Calculated properties

## Fe6CoPt2Ni (space group P4mm), (110) surface, 7.7 Å film
PBEsol results
theoretical energy gap: 0.00 eV

## ZrTa₃Ga₂(1 1 0) slab (space group Fmm2, No. 42), film 4.5 angstroms in thickness
BEEF-vdW results
density of states N(E) averaged over approximately E_F ± 0.2 eV: 0.811 states/eV per atom

## HfCoNiGa (space group F-43m), (110) surface, 4.2 Å film
PBEsol+DMFT results
largest persistent d-electron local moment in the paramagnet: 0.273 μ_B
largest instantaneous d-shell magnetic moment: 1.454 μ_B
quasiparticle mass renormalisation: 1.327

## Na2TlFeO4 (space group P2/m), Al substituting for Tl, 1 in 4
PBEsol+U results
theoretical largest energy gap near the Fermi level: 1.330 eV
theoretical highest occupied to lowest unoccupied eigenvalue gap: 1.330 eV

## MnRuNiAl (space group F-43m, No. 216), Co_{Ru}, 1 out of 8
rMS-RPBEl results
remark: doubtful: it includes the strain energy of another functional's geometry
ΔE_sub: -0.29 eV

## Co2ZrSi2 (space group I4/mmm)
LDA+SOC results
density of states N(E) averaged over approximately E_F ± 0.4 eV: 0.604 states/eV per atom

## ordered GaP₀.₄As₀.₄Sb₀.₂(1 0 0) slab (space group C2, No. 5), film 17.9 angstroms in thickness
PBEsol results
mean nearest-neighbor separation: 2.413 Å
slab thickness between the outermost nuclei: 16.67 Å
shortest interatomic distance: 2.326 Å

## ordered SnS₀.₈Se₁.₂ (space group P3m1, No. 156), neutral Va_{S} (site 4 of 4), calculated in a cell of 45 atoms
HSE06+D3 results
mean radial displacement of the defect's first coordination shell (positive outward): 0.093 Å
max. displacement of host atoms: 0.610 Å

## ordered Mg₀.₈Zn₀.₂S₀.₈Se₀.₂ (space group Cm, No. 8)
HSE06 results
theoretical energy gap: 3.33 eV

## PbClI (space group P3m1), sheet, 3 layers
HSE06 results
remark: doubtful
VBM depth below vacuum: 7.00 eV

## GeSi₈C (space group Cm, No. 8)
HSE06 results
density of states N(E) averaged over approximately E_F ± 0.4 eV: 0.031 states/eV per atom

## TaSn₃S₈ (space group P-3m1, No. 164), As_{S} (site 4 of 4), 1 out of 24
HSE06+D3(BJ) results
density of states N(E) averaged over approximately E_F ± 0.4 eV: 0.214 states/eV per atom

## KYO₂(11-20) slab (space group P6₃/mmc, No. 194), film 6.9 angstroms in thickness
r2SCAN results
surface formation energy: 1.12 J/m2

## Li₂CdSiTeSe₃ (space group Cm, No. 8)
PBEsol results
volume per atom: 24.8 Å³/atom

## Hf2TaSe3Te3 (space group P3m1), neutral Ta-on-Hf antisite (next to 6 Te), 36-atom cell, from the pure elements
r2SCAN+rVV10 results
remark: doubtful: it includes the strain energy of another functional's geometry
ΔE_f: 1.58 eV

## Li₆LaCeBi₄ (space group C2/m, No. 12)
MACE-MPA-0 (machine-learned potential) results
speed of sound (shear waves, polycrystal): 2.037 km/s
Debye temperature from elastic constants: 231.9 K

## Sr₂CrN₃(0 0 1) slab (space group P-1, No. 2), film 6.0 angstroms in thickness
r2SCAN results
electron affinity χ: 1.72 eV

## Sc₄AsTe₄ (space group C2/m, No. 12), neutral Va_{Te} (5-fold site), calculated in a cell of 27 atoms
r2SCAN results
density of states N(E) averaged over approximately E_F ± 0.4 eV: 0.447 states/eV per atom

## HfPd3Te7Se (space group P3m1), S substituting for Te (site 2 of 7), 1 in 21
r2SCAN results
remark: doubtful: it includes the strain energy of another functional's geometry
ΔE_sub: 0.24 eV

## Ba₂Lu₂O₅ (space group P4/mmm, No. 123), N_{O} (6-fold site), 1 out of 20
r2SCAN results
total spin moment per cell: 1 μ_B
highest spin magnetic moment among all atomic sites: 0.497 μ_B

## K2HfZrO6 (space group Cm)
AM05 results
remark: doubtful: it includes the strain energy of another functional's geometry
formation enthalpy: -2.50 eV/atom

## CaYO₄ (space group Cm, No. 8)
r2SCAN results
shortest interatomic distance: 1.360 Å

## Sn₄PtS₅Se₅ (space group Cm, No. 8)
r2SCAN+D3(BJ) results
harmonic average of the effective mass of holes over crystal directions: 0.503 m_e

## YSc₅P₆ (space group C2/m, No. 12)
vdW-DF results
remark: doubtful: it includes the strain energy of another functional's geometry
formation enthalpy: -1.60 eV/atom